Calculated properties

Calculations on the (101) face of Ag4RhSc5 in P4/mmm (13.0 Å thick film) with MACE-MPA-0 (machine-learned potential) yield a γ_surf of 1.22 J m-2.

With AM05, we obtain for the (10-11) surface of Li3In2 in R-3m (3.9 Å film) a γ_surf of 0.80 J m-2.

With MACE-MPA-0 (machine-learned potential), we obtain for the (001) face of Bi2Pd5Sr in Immm (17.2 Å thick film) a γ_surf of 0.79 J m-2.

With WC, we obtain for the (010) face of Al2Ga3PAs4 in Cm (8.0 Å thick film) (remark: doubtful: it includes the strain energy of another functional's geometry) a γ_surf of 0.80 J m-2.

With DFT (LDA), we obtain for the (100) face of InY4Se3 in I4/mmm (14.5 Å thick film) (remark: doubtful: it includes the strain energy of another functional's geometry) a γ_surf of 0.80 J m-2.

With MACE-MPA-0 (machine-learned potential), we obtain for the (100) face of FeCa4O5 in I4/m (11.0 Å thick film) a γ_surf of 0.95 J m-2.

Calculations on the (010) face of Cd2MgSTe2 in Cm (4.4 Å thick film) with PBEsol+D3(BJ) (remark: doubtful: it includes the strain energy of another functional's geometry) yield a γ_surf of 0.52 J m-2.

With MACE-MPA-0 (machine-learned potential), we obtain for the (10-10) surface of AuSn2Sb in R-3m (4.8 Å film) a γ_surf of 0.29 J m-2.